Simulation summary

Compound & Space group & Case & Functional & Result \\
\hline
Sc$_{6}$PAs$_{5}$ & C2/m & - & optPBE-vdW & DOS near E$_{F}$ (about ±0.4 eV) 0.144 states/eV per atom \\
La$_{2}$CuAl$_{6}$Si$_{4}$ & R-3m & Ca incorporated on the La sublattice, 1 in every 8 substituted & HISS & DOS near E$_{F}$ (about ±0.4 eV) 0.206 states/eV per atom \\
ZrTiPt$_{2}$Si$_{2}$ & Pmc2$_{1}$ & Zn incorporated on the Pt sublattice (next to 2 Pt, 4 Si, 4 Ti and 2 Zr), 1 in every 8 substituted & HISS & DOS near E$_{F}$ (about ±0.4 eV) 0.280 states/eV per atom \\
ZrPtPdIn & F-43m & Sn incorporated on the In sublattice, 1 in every 8 substituted & r2SCAN-L & DOS near E$_{F}$ (about ±0.4 eV) 0.563 states/eV per atom \\
ZrTi$_{5}$O$_{8}$ & Cmmm & - & r²SCAN & DOS near E$_{F}$ (about ±0.4 eV) 0.390 states/eV per atom; excess enthalpy over a mechanical mixture of I4/mmm Ti$_{3}$O$_{4}$ and I4/mmm Zr$_{3}$O$_{4}$ 19.16 meV atom⁻¹ \\
Hf2TaSe3Te3 & Cm & neutral Ta-on-Hf antisite (next to 2 Se and 4 Te), 27-atom cell & MGGAC & DOS near E$_{F}$ (about ±0.4 eV) 0.355 states/eV per atom \\
MgRhIn$_{2}$ & Cmcm & neutral In monovacancy, 24 atoms/cell & r²SCAN & DOS near E$_{F}$ (about ±0.4 eV) 0.366 states/eV per atom \\
TaVN & P3m1 & Nb incorporated on the Ta sublattice, 1 in every 9 substituted & r²SCAN & DOS near E$_{F}$ (about ±0.4 eV) 0.524 states/eV per atom \\